r2SCAN with semicore states run on amorphous InZnO_x (In/Zn = 1/2), In atom (bonded to 6 O at 2.12 to 2.26 Å), pristine structure from quench run 4 (remark: such values missed their lab check, which had only other elements; a learned potential made the glass) finished: nuclear quadrupole interaction constant C_Q(¹¹⁵In) = -187 MHz
r2SCAN run on amorphous In-Ga-Zn oxide (In:Ga:Zn = 4:1:1), H atom (of a hydroxyl; nearest O at 0.980 and 1.96 Å; its O has Ga at 1.92 Å (which has 5 O), In at 2.08 Å (5 O)) at interstitial H (charge +1; as a hydroxyl; nearest metals Zn at 2.3 Å, Ga at 2.5 Å, In at 2.6 Å, In at 3.4 Å and In at 3.4 Å) (remark: such values missed their lab check, which had only other elements; a learned potential made the glass; includes a lasting rearrangement of the glass) finished: ²H quadrupolar coupling constant (C_Q) = 0.244 MHz, asymmetry ηQ of the quadrupole coupling tensor = 0.09
TASK run on interstitial fluorine close to the interface of SiO2 with the (001) face of silicon (model 2), 1.3 Å into the Si from interface 1, bonded to 2 Si at charge +1, bonded to 1 Si at charge -1 (remark: one site in one model; a metastable level in HSE06; includes a wider rearrangement of the stack; its rebonding leaves an atom further out short of a bond; the defect moves or rebonds away from this site; its depth differs with its charge; the same calculation in HSE06 missed its lab check) finished: thermodynamic charge-state transition energy (0/-1) from the top of the silicon valence band = 0.20 eV
optB88-vdW//rev-vdW-DF2 run on the reaction Ti(N(CH3)2)Cl* → TiCl* + N(CH3)2* on Si/Ti-terminated Ti5Si3(0001) (remark: the same calculation in rev-vdW-DF2 missed its lab check; the program warned about an electronic state) finished: Ea from the adsorbed reactant = 0.52 eV